Simulation summary

w-aluminum nitride, Cl_{N} center, charge +1, spin 1/2, about Cs symmetry, nucleus: Al with 4 N at 1.87 to 1.90 Å, 3.32 Å from the atom with the most spin by HSE06 hybrid DFT (remark: the isotropic part lacks core polarization) => smallest-magnitude principal value of the ²⁷Al hyperfine tensor 39.9 MHz, intermediate-magnitude principal component of A(²⁷Al) 40.0 MHz, ²⁷Al principal hyperfine constant A_ii (largest in magnitude) 44.6 MHz
α-alumina, Zn_{Al} center, charge 0, spin 1/2, about C1 symmetry, nucleus: Al with 6 O at 1.85 to 1.96 Å, 1.89 Å from the atom with the most spin by HSE06 hybrid DFT (remark: the isotropic part lacks core polarization) => smallest-magnitude principal value of the ²⁷Al hyperfine tensor -10.4 MHz, intermediate-magnitude principal component of A(²⁷Al) -11.5 MHz, ²⁷Al principal hyperfine constant A_ii (largest in magnitude) -12.2 MHz